Ga1 N1, Mg–Cd complex (Mg<sub>Ga</sub>–Cd<sub>Ga</sub>), charge -1, spin 1/2, about Cs symmetry, nucleus: Cd with 4 N at 2.14 to 2.25 Å, part of the defect, 2.25 Å from the atom with the most spin by HSE06 (remark: the isotropic part lacks core polarization) -> principal ¹¹¹Cd hyperfine value (smallest in size) 284 MHz, principal ¹¹¹Cd hyperfine value (middle in size) 437 MHz, principal ¹¹¹Cd hyperfine value (largest in size) 443 MHz